{"formula": "Ga10Rh3IrBa2", "sg": "Cm, no. 8", "xc": "MACE-MPA-0 (machine-learned potential)", "bulk modulus [GPa]": 50}
{"formula": "Al3SbAs2", "sg": "Cmcm", "xc": "PBEsol", "bulk modulus [GPa]": 79}
{"formula": "InYSe2", "sg": "R-3m, no. 166", "xc": "r²SCAN", "bulk modulus [GPa]": 41}
{"formula": "InAlO3", "sg": "C2/m, no. 12", "xc": "MACE-MPA-0 (machine-learned potential)", "bulk modulus [GPa]": 141}
{"formula": "ZnSc6Se5", "sg": "C2/m, no. 12", "xc": "PET-OMat-S (machine-learned potential)", "bulk modulus [GPa]": 73}
{"formula": "ZnSc4", "sg": "I4/mmm, no. 139", "xc": "PBEsol", "bulk modulus [GPa]": 61}
{"formula": "BaGa4O7", "sg": "P63/m", "xc": "HSE06", "bulk modulus [GPa]": 149}
{"formula": "W4Mo2TaNb2", "sg": "C2/m, no. 12", "xc": "PET-OMat-S (machine-learned potential)", "bulk modulus [GPa]": 246}
{"formula": "Cd2Mg2Te3S", "sg": "Cm, no. 8", "xc": "MACE-MPA-0+D3(BJ) (machine-learned potential)", "bulk modulus [GPa]": 43}
{"formula": "Ag2Nb3", "sg": "Fmmm, no. 69", "xc": "PET-MAD-S 1.6 (machine-learned potential)", "bulk modulus [GPa]": 140}
{"formula": "Sn2Ni4Lu3La", "sg": "Amm2, no. 38", "xc": "PET-OMat-S (machine-learned potential)", "bulk modulus [GPa]": 85}
{"formula": "NiRhV6", "sg": "Pm-3, no. 200", "xc": "PBEsol", "bulk modulus [GPa]": 227}
{"formula": "AgNiCa2C", "sg": "P4/mmm, no. 123", "xc": "HSE06", "bulk modulus [GPa]": 68}
{"formula": "PtTiY", "sg": "P-62m, no. 189", "xc": "SevenNet-l3i5 (machine-learned potential)", "bulk modulus [GPa]": 111}
{"formula": "SrRuIrGa2", "sg": "I-4m2", "xc": "PBEsol", "bulk modulus [GPa]": 96}
{"formula": "W4NbTa", "sg": "P-3m1, no. 164", "xc": "PBEsol", "bulk modulus [GPa]": 279}
{"formula": "Ir4Ni5", "sg": "I4/mmm", "xc": "PBEsol", "bulk modulus [GPa]": 296}
{"formula": "Sn2Mn3", "sg": "R-3m, no. 166", "xc": "MACE-MPA-0 (machine-learned potential)", "remark": "not the ground state", "bulk modulus [GPa]": 50}
{"formula": "Rb2Cs2OAt2", "sg": "I4/mmm, no. 139", "xc": "PBEsol", "bulk modulus [GPa]": 11}
{"formula": "Y4BSe3", "sg": "Cmmm", "xc": "HSE06", "bulk modulus [GPa]": 80}
{"formula": "In2SrP2", "sg": "R-3m, no. 166", "xc": "PBEsol", "bulk modulus [GPa]": 56}
{"formula": "SnAg2BaTeS2Se", "sg": "P1, no. 1", "xc": "MACE-MPA-0 (machine-learned potential)", "bulk modulus [GPa]": 25}
{"formula": "Ba2Mg2BiSbH2", "sg": "P21/m", "xc": "r²SCAN", "bulk modulus [GPa]": 32}
{"formula": "Co4RhIr3", "sg": "R3m, no. 160", "xc": "PET-OMat-S (machine-learned potential)", "bulk modulus [GPa]": 247}
{"formula": "Co2Ag2TeO6", "sg": "C2/m, no. 12", "xc": "MACE-MPA-0 (machine-learned potential)", "bulk modulus [GPa]": 67}
{"formula": "In2WMoO8", "sg": "P-1, no. 2", "xc": "SevenNet-0 (machine-learned potential)", "bulk modulus [GPa]": 161}
{"formula": "LiKCsSb", "sg": "P21/m, no. 11", "xc": "PET-MAD-S 1.6 (machine-learned potential)", "bulk modulus [GPa]": 14}
{"formula": "CdMgS2", "sg": "P-4m2, no. 115", "xc": "PBEsol", "bulk modulus [GPa]": 60}
{"formula": "NbHf2TiO8", "sg": "Cmmm, no. 65", "xc": "MACE-MPA-0 (machine-learned potential)", "bulk modulus [GPa]": 197}
{"formula": "SnV8", "sg": "I4/mmm, no. 139", "xc": "PET-OMAD-S (machine-learned potential)", "bulk modulus [GPa]": 159}
{"formula": "TlYGeBr6", "sg": "P312, no. 149", "xc": "PET-OMat-S (machine-learned potential)", "bulk modulus [GPa]": 13}
{"formula": "Ni5Cu2Au2", "sg": "Immm", "xc": "EAM (force field)", "bulk modulus [GPa]": 126}